{"compound": "SrY2Al9", "space_group": "No. 166", "system": "neutral Al vacancy (V_Al) (site 1 of 3), simulation box of 48 atoms", "method": "MS-PBEl", "density of states N(E) averaged over approximately E_F ± 0.4 eV [states/eV per atom]": 0.430}
{"compound": "AuCu3-type PuAl3", "system": "neutral Pu vacancy (V_Pu), simulation box of 32 atoms", "method": "r2SCAN meta-GGA", "remark": "not the ground state", "density of states N(E) averaged over approximately E_F ± 0.4 eV [states/eV per atom]": 1.009, "spin polarization P close to the Fermi level [%]": 58.60, "net spin magnetic moment per cell [μ_B]": 37.4, "maximum atom-resolved spin moment [μ_B]": 5.072}
{"compound": "Hf3S4Te2", "space_group": "No. 164", "system": "neutral Te on the Hf site (Te_Hf) (3-fold site), simulation box of 36 atoms", "method": "r2SCAN meta-GGA", "density of states N(E) averaged over approximately E_F ± 0.4 eV [states/eV per atom]": 0.146}
{"compound": "RhCoZnGa", "space_group": "No. 216", "system": "Pb substitutional on Ga (Pb_Ga), substituted fraction x = 1/8", "method": "BEEF-vdW", "density of states N(E) averaged over approximately E_F ± 0.4 eV [states/eV per atom]": 0.615}
{"compound": "KNa2NiO2", "space_group": "No. 139", "system": "neutral Na vacancy (V_Na), simulation box of 30 atoms", "method": "r²SCAN+rVV10", "remark": "doubtful: the average over energy may be far from the value at the Fermi level itself, and can even change the other way", "density of states N(E) averaged over approximately E_F ± 0.4 eV [states/eV per atom]": 0.277, "spin polarization P close to the Fermi level [%]": -98.99}
{"compound": "MgPd2Cu", "space_group": "No. 123", "system": "Pt substitutional on Pd (Pt_Pd), substituted fraction x = 1/16", "method": "HISS", "density of states N(E) averaged over approximately E_F ± 0.4 eV [states/eV per atom]": 0.166}
{"compound": "RbCu4Se3", "space_group": "No. 123", "method": "vdW-DF3-opt2", "density of states N(E) averaged over approximately E_F ± 0.4 eV [states/eV per atom]": 0.493}
{"compound": "Y3RhIn2Al3", "space_group": "No. 157", "method": "SG4", "density of states N(E) averaged over approximately E_F ± 0.4 eV [states/eV per atom]": 0.441}
{"compound": "Sc2HfN3", "space_group": "No. 164", "system": "neutral Sc vacancy (V_Sc), simulation box of 24 atoms", "method": "HSE06 hybrid DFT", "density of states N(E) averaged over approximately E_F ± 0.4 eV [states/eV per atom]": 0.092}
{"compound": "Ta2V3Mo", "space_group": "No. 166", "system": "Nb substitutional on vanadium (Nb_V), substituted fraction x = 1/12", "method": "DFT (PBEsol)", "remark": "doubtful: the average over energy may be far from the value at the Fermi level itself, and can even change the other way", "density of states N(E) averaged over approximately E_F ± 0.4 eV [states/eV per atom]": 0.717}
{"compound": "Y2AgSn", "space_group": "No. 123", "method": "r²SCAN+rVV10", "density of states N(E) averaged over approximately E_F ± 0.4 eV [states/eV per atom]": 0.712}
{"compound": "Hf2Zr2Ni3As8", "space_group": "No. 115", "system": "Pb substitutional on As (Pb_As) (site 4 of 4), 12.5% Pb doping", "method": "BEEF-vdW", "density of states N(E) averaged over approximately E_F ± 0.4 eV [states/eV per atom]": 0.505}
{"compound": "V4GaSiN2", "space_group": "P-6m2", "system": "Mn substituting for V (site 1 of 2), 1 in 16", "method": "optB88-vdW", "density of states N(E) averaged over approximately E_F ± 0.4 eV [states/eV per atom]": 0.766, "spin polarization P close to the Fermi level [%]": -1.27, "net spin magnetic moment per cell [μ_B]": 2.838, "maximum atom-resolved spin moment [μ_B]": 2.508}
{"compound": "Ba2GaAl", "space_group": "No. 160", "system": "Cd substitutional on Ga (Cd_Ga), substituted fraction x = 1/7", "method": "HSE06 hybrid DFT", "density of states N(E) averaged over approximately E_F ± 0.4 eV [states/eV per atom]": 0.679}
{"compound": "LaPdNi3B", "space_group": "P6/mmm", "system": "Mn substituting for Ni, 1 in 18", "method": "r2SCAN meta-GGA", "density of states N(E) averaged over approximately E_F ± 0.4 eV [states/eV per atom]": 0.468, "spin polarization P close to the Fermi level [%]": -6.33, "net spin magnetic moment per cell [μ_B]": 3.111, "maximum atom-resolved spin moment [μ_B]": 3.349}
{"compound": "ScPdAuAg", "space_group": "No. 119", "system": "neutral H in an interstitial position (H_i), simulation box of 32 atoms", "method": "r2SCAN meta-GGA", "density of states N(E) averaged over approximately E_F ± 0.4 eV [states/eV per atom]": 0.353}